Relaxed structures from a DFT study of N on C's site next to N on C's site in C (Fd-3m)

They can include metastable forms, forms that only their symmetry keeps from distorting, and reference structures, such as a clean host or a free molecule. Many lattices were held, and may come from another functional. Learned potentials proposed many of the starting structures, and made any amorphous part.

A supercell with the defect (94 C and 2 N atoms, charge +1, net moment 1 μB), relaxed in r2SCAN:
96
Lattice="-7.1196 3.5598 3.5598 -7.1196 -5.3397 1.7799 0 1.7799 8.8994" pbc="T T T"
C -4 -2.23 1.335
C -2.198 -0.469 1.341
C -4.895 -3.12 2.22
C -3.107 -1.35 2.231
C -4.862 0.422 2.247
C -1.327 0.438 2.226
C -7.561 -4.006 3.111
C -5.782 -2.225 3.11
C -3.991 -0.467 3.136
C -7.563 -0.449 3.112
C -5.765 1.338 3.104
C -2.203 1.324 3.136
C -10.213 -3.151 4.027
C -6.68 -3.111 3.997
C -8.463 -1.341 4.004
C -4.896 -1.34 4.009
C -6.669 0.44 3.999
C -3.109 0.438 4.019
C -8.441 2.213 4.001
C -4.894 2.222 4.005
C -11.128 -2.244 4.883
C -7.565 -2.224 4.892
C -4.004 -2.22 4.89
C -9.343 -0.449 4.892
C -5.782 -0.442 4.895
C -2.22 -0.448 4.903
C -7.552 1.328 4.891
C -4.001 1.334 4.9
C -5.782 3.113 4.892
C -8.454 -3.112 5.791
C -13.793 -1.338 5.78
C -10.236 -1.342 5.777
C -6.682 -1.327 5.782
C -3.117 -1.335 5.79
C -8.453 0.441 5.783
C -4.895 0.449 5.791
C -1.338 0.446 5.789
C -6.672 2.223 5.784
C -3.118 2.226 5.788
C -7.572 -3.998 6.673
C -9.347 -2.224 6.675
C -5.792 -2.21 6.669
C -11.124 -0.449 6.668
C -7.566 -0.441 6.676
C -4.004 -0.44 6.68
C -9.337 1.327 6.677
C -5.782 1.341 6.682
C -2.226 1.337 6.679
C -7.565 3.112 6.668
C -6.697 4.015 7.544
C -6.701 -3.091 7.558
C -12.018 -1.334 7.56
C -8.467 -1.329 7.568
C -4.899 -1.33 7.565
C -10.237 0.442 7.564
C -6.675 0.449 7.568
C -3.115 0.451 7.573
C -8.453 2.224 7.567
C -4.891 2.244 7.576
C -12.909 -0.438 8.44
C -5.806 3.15 8.432
C -11.125 -2.222 8.454
C -7.578 -2.213 8.458
C -9.35 -0.44 8.461
C -5.784 -0.442 8.455
C -7.556 1.341 8.455
C -4.007 1.345 8.473
C -6.678 -1.333 9.344
C -8.455 0.448 9.348
C -4.894 0.445 9.348
C -12.028 0.467 9.324
C -8.463 -3.114 9.35
C -10.254 -1.338 9.356
C -6.666 2.243 9.35
C -3.092 2.2 9.379
C -5.785 -2.231 10.226
C -11.157 -0.422 10.213
C -7.56 -0.441 10.233
C -9.348 1.329 10.234
C -5.765 1.345 10.23
C -7.564 3.115 10.234
C -9.352 -2.22 10.252
N -3.868 2.979 10.367
N -12.151 -1.199 10.992
C -8.455 -1.335 11.125
C -10.254 0.435 11.129
C -6.671 0.451 11.125
C -8.459 2.22 11.125
C -6.667 3.999 11.107
C -9.353 -0.463 12.009
C -12.927 -0.421 11.98
C -11.125 1.335 12.011
C -9.341 3.112 12.015
C -7.556 4.894 12.009
C -12.012 0.435 12.886
C -10.235 2.222 12.904

A supercell with the defect (94 C and 2 N atoms, charge +1, net moment 1 μB), relaxed in HSE06:
96
Lattice="-7.1196 3.5598 3.5598 -7.1196 -5.3397 1.7799 0 1.7799 8.8994" pbc="T T T"
C -4 -2.23 1.335
C -2.199 -0.469 1.342
C -4.895 -3.12 2.22
C -3.107 -1.35 2.231
C -4.86 0.423 2.245
C -1.327 0.438 2.226
C -7.561 -4.006 3.111
C -5.782 -2.225 3.11
C -3.991 -0.467 3.136
C -7.564 -0.449 3.112
C -5.765 1.338 3.104
C -2.203 1.324 3.135
C -10.214 -3.152 4.026
C -6.679 -3.111 3.997
C -8.462 -1.341 4.004
C -4.896 -1.34 4.009
C -6.669 0.44 3.998
C -3.109 0.438 4.019
C -8.441 2.213 4.001
C -4.894 2.222 4.005
C -11.128 -2.244 4.883
C -7.566 -2.224 4.892
C -4.004 -2.22 4.89
C -9.344 -0.449 4.892
C -5.782 -0.442 4.895
C -2.22 -0.449 4.903
C -7.552 1.328 4.891
C -4.001 1.334 4.9
C -5.782 3.113 4.892
C -8.454 -3.112 5.791
C -13.793 -1.338 5.78
C -10.236 -1.342 5.777
C -6.682 -1.327 5.782
C -3.117 -1.335 5.79
C -8.453 0.441 5.783
C -4.895 0.449 5.791
C -1.338 0.446 5.789
C -6.672 2.223 5.784
C -3.117 2.226 5.788
C -7.573 -3.998 6.673
C -9.347 -2.224 6.675
C -5.792 -2.21 6.669
C -11.124 -0.449 6.669
C -7.566 -0.441 6.676
C -4.004 -0.44 6.68
C -9.337 1.327 6.677
C -5.783 1.342 6.683
C -2.226 1.337 6.679
C -7.565 3.111 6.668
C -6.696 4.016 7.544
C -6.701 -3.091 7.558
C -12.018 -1.334 7.56
C -8.467 -1.329 7.568
C -4.899 -1.33 7.564
C -10.237 0.442 7.564
C -6.675 0.449 7.568
C -3.115 0.452 7.573
C -8.453 2.224 7.567
C -4.891 2.244 7.576
C -12.91 -0.438 8.44
C -5.805 3.152 8.433
C -11.125 -2.222 8.454
C -7.578 -2.213 8.458
C -9.35 -0.44 8.461
C -5.784 -0.442 8.455
C -7.556 1.341 8.455
C -4.007 1.345 8.473
C -6.678 -1.333 9.344
C -8.455 0.448 9.348
C -4.894 0.444 9.347
C -12.028 0.467 9.324
C -8.463 -3.114 9.35
C -10.254 -1.338 9.356
C -6.666 2.243 9.35
C -3.093 2.201 9.38
C -5.785 -2.232 10.226
C -11.159 -0.424 10.214
C -7.56 -0.441 10.234
C -9.349 1.329 10.235
C -5.765 1.345 10.23
C -7.565 3.115 10.234
C -9.353 -2.22 10.252
N -3.869 2.98 10.367
N -12.15 -1.2 10.992
C -8.454 -1.335 11.125
C -10.254 0.435 11.129
C -6.67 0.451 11.124
C -8.459 2.22 11.125
C -6.666 4 11.107
C -9.353 -0.463 12.009
C -12.926 -0.422 11.979
C -11.125 1.335 12.011
C -9.341 3.113 12.015
C -7.556 4.894 12.009
C -12.012 0.435 12.885
C -10.235 2.222 12.904

A supercell with the defect (94 C and 2 N atoms, charge +1, net moment 1 μB), relaxed in PBEsol:
96
Lattice="-7.1196 3.5598 3.5598 -7.1196 -5.3397 1.7799 0 1.7799 8.8994" pbc="T T T"
C -4 -2.23 1.335
C -2.198 -0.47 1.342
C -4.896 -3.12 2.219
C -3.107 -1.35 2.231
C -4.86 0.424 2.244
C -1.327 0.438 2.226
C -7.561 -4.006 3.111
C -5.782 -2.225 3.11
C -3.99 -0.468 3.136
C -7.564 -0.449 3.112
C -5.765 1.338 3.103
C -2.202 1.323 3.136
C -10.215 -3.152 4.025
C -6.68 -3.111 3.997
C -8.463 -1.342 4.004
C -4.896 -1.34 4.009
C -6.669 0.44 3.998
C -3.109 0.438 4.019
C -8.44 2.213 4.001
C -4.894 2.221 4.005
C -11.128 -2.244 4.883
C -7.566 -2.224 4.892
C -4.003 -2.22 4.891
C -9.344 -0.449 4.891
C -5.781 -0.442 4.895
C -2.219 -0.449 4.903
C -7.552 1.328 4.891
C -4.001 1.334 4.9
C -5.782 3.113 4.892
C -8.454 -3.111 5.791
C -13.793 -1.338 5.78
C -10.237 -1.342 5.776
C -6.682 -1.327 5.782
C -3.117 -1.335 5.79
C -8.453 0.441 5.783
C -4.895 0.449 5.791
C -1.338 0.447 5.789
C -6.672 2.223 5.784
C -3.118 2.226 5.788
C -7.573 -3.998 6.674
C -9.347 -2.223 6.675
C -5.792 -2.21 6.669
C -11.124 -0.45 6.668
C -7.566 -0.441 6.677
C -4.004 -0.44 6.68
C -9.337 1.327 6.677
C -5.782 1.342 6.683
C -2.226 1.337 6.679
C -7.565 3.111 6.668
C -6.697 4.016 7.543
C -6.702 -3.09 7.558
C -12.018 -1.334 7.56
C -8.467 -1.328 7.568
C -4.899 -1.33 7.565
C -10.237 0.442 7.564
C -6.675 0.449 7.568
C -3.115 0.452 7.573
C -8.453 2.224 7.567
C -4.891 2.244 7.577
C -12.909 -0.438 8.44
C -5.804 3.152 8.434
C -11.125 -2.222 8.454
C -7.579 -2.213 8.458
C -9.35 -0.44 8.461
C -5.784 -0.442 8.455
C -7.556 1.341 8.456
C -4.007 1.345 8.473
C -6.678 -1.333 9.344
C -8.455 0.448 9.348
C -4.894 0.444 9.347
C -12.029 0.467 9.323
C -8.463 -3.114 9.35
C -10.254 -1.338 9.356
C -6.666 2.243 9.35
C -3.093 2.202 9.38
C -5.785 -2.232 10.226
C -11.159 -0.424 10.215
C -7.56 -0.441 10.234
C -9.348 1.329 10.235
C -5.765 1.345 10.23
C -7.565 3.114 10.234
C -9.353 -2.22 10.252
N -3.865 2.977 10.369
N -12.153 -1.197 10.99
C -8.454 -1.335 11.125
C -10.254 0.434 11.129
C -6.67 0.451 11.124
C -8.459 2.22 11.125
C -6.666 3.999 11.107
C -9.353 -0.463 12.008
C -12.926 -0.422 11.979
C -11.125 1.335 12.011
C -9.341 3.113 12.015
C -7.555 4.894 12.008
C -12.012 0.434 12.886
C -10.235 2.222 12.904

A supercell with the defect (94 C and 2 N atoms, charge +1, net moment 1 μB), relaxed in RPBE:
96
Lattice="-7.1196 3.5598 3.5598 -7.1196 -5.3397 1.7799 0 1.7799 8.8994" pbc="T T T"
C -4 -2.23 1.335
C -2.198 -0.47 1.342
C -4.896 -3.12 2.22
C -3.107 -1.35 2.231
C -4.862 0.423 2.246
C -1.327 0.438 2.226
C -7.561 -4.007 3.111
C -5.782 -2.225 3.11
C -3.99 -0.468 3.136
C -7.564 -0.448 3.112
C -5.765 1.338 3.104
C -2.202 1.324 3.136
C -10.214 -3.15 4.027
C -6.68 -3.111 3.997
C -8.463 -1.341 4.004
C -4.896 -1.34 4.009
C -6.669 0.44 3.998
C -3.109 0.438 4.019
C -8.44 2.212 4.001
C -4.894 2.222 4.005
C -11.128 -2.244 4.883
C -7.566 -2.224 4.892
C -4.003 -2.22 4.89
C -9.344 -0.449 4.892
C -5.782 -0.442 4.895
C -2.219 -0.449 4.903
C -7.552 1.328 4.891
C -4.001 1.334 4.9
C -5.782 3.113 4.892
C -8.454 -3.111 5.791
C -13.793 -1.338 5.78
C -10.237 -1.342 5.777
C -6.682 -1.327 5.782
C -3.117 -1.335 5.79
C -8.453 0.441 5.783
C -4.895 0.449 5.791
C -1.338 0.447 5.789
C -6.672 2.223 5.784
C -3.118 2.226 5.788
C -7.573 -3.998 6.674
C -9.347 -2.223 6.675
C -5.792 -2.21 6.669
C -11.124 -0.449 6.669
C -7.566 -0.441 6.676
C -4.004 -0.44 6.68
C -9.337 1.327 6.677
C -5.782 1.341 6.683
C -2.226 1.337 6.679
C -7.565 3.111 6.668
C -6.697 4.016 7.543
C -6.701 -3.09 7.558
C -12.018 -1.334 7.56
C -8.467 -1.328 7.568
C -4.899 -1.33 7.565
C -10.237 0.442 7.564
C -6.675 0.449 7.568
C -3.115 0.451 7.573
C -8.453 2.224 7.567
C -4.891 2.243 7.576
C -12.909 -0.438 8.44
C -5.805 3.15 8.433
C -11.125 -2.222 8.454
C -7.578 -2.213 8.458
C -9.35 -0.44 8.461
C -5.784 -0.442 8.455
C -7.556 1.341 8.456
C -4.007 1.345 8.473
C -6.678 -1.333 9.344
C -8.455 0.448 9.348
C -4.894 0.444 9.347
C -12.029 0.467 9.323
C -8.463 -3.114 9.35
C -10.254 -1.338 9.356
C -6.666 2.242 9.35
C -3.092 2.201 9.378
C -5.785 -2.232 10.226
C -11.157 -0.423 10.213
C -7.56 -0.441 10.234
C -9.348 1.329 10.235
C -5.765 1.345 10.23
C -7.564 3.115 10.234
C -9.352 -2.22 10.251
N -3.867 2.978 10.368
N -12.152 -1.199 10.991
C -8.454 -1.335 11.125
C -10.254 0.435 11.129
C -6.671 0.451 11.124
C -8.459 2.22 11.125
C -6.667 4 11.107
C -9.353 -0.462 12.009
C -12.927 -0.421 11.981
C -11.125 1.335 12.011
C -9.341 3.112 12.015
C -7.556 4.894 12.009
C -12.012 0.435 12.886
C -10.235 2.222 12.904
